Pd8Mn (I4/mmm), spins alternating (101) planes; PBEsol; mass density: 11.60 g cm⁻³; ⟨dNN⟩: 2.706 Å
Mg4SSe2Te (I-42m); PBEsol; stiffness matrix element C33: 56.92 GPa; stiffness matrix element C44: 22.18 GPa; Poisson's ratio from the Hill-averaged bulk and shear moduli: 0.358; vL (polycrystal): 4.554 km s⁻¹; speed of sound (shear waves, polycrystal): 2.140 km s⁻¹; Debye temperature ΘD from the average sound velocity: 239.8 K
Rh3GaGe2 (P6/mmm); r2SCAN; density of states within about 0.2 eV of the Fermi energy: 0.380 states/eV per atom
ZrTaNb6 (Amm2); r²SCAN+SOC; atomic volume: 18.6 Å³/atom
Au2GeSe3 (Cc); PET-OMAD-S (machine-learned potential); atomic volume: 23.7 Å³/atom
Ca6Bi2O (Fm-3m); r2SCAN; mass density: 4.538 g cm⁻³; ⟨dNN⟩: 2.670 Å; a-axis lattice constant: 9.957 Å; mean distance between the bismuth site and the 12 closest atoms: 3.521 Å
HfPd7 (Fm-3m), at 6 GPa; revTPSS; density of states within about 0.2 eV of the Fermi energy: 0.876 states/eV per atom
FeCo3Ni3 (P63/m), -2.4% biaxial strain in the (0001) plane; MACE-MPA-0 (machine-learned potential); atomic volume: 10.7 Å³/atom